DFT results

## a-InGaZnO4 at a low density of 4.75 g/cm³, O atom (bonded to 2 In and 2 Zn; 2.78 Å from the defect) at an O vacancy (charge 0; the missing O was bonded to 1 In and 3 Zn; nearest metals Zn at 1.6 Å, In at 1.6 Å, Zn at 2.3 Å, Zn at 3.0 Å and Zn at 3.1 Å)
HSE06 on r2SCAN geometries results
remark: such values missed their lab check; a learned potential made the glass; includes a lasting rearrangement of the glass
NQCC C_Q for ¹⁷O: 2.42 MHz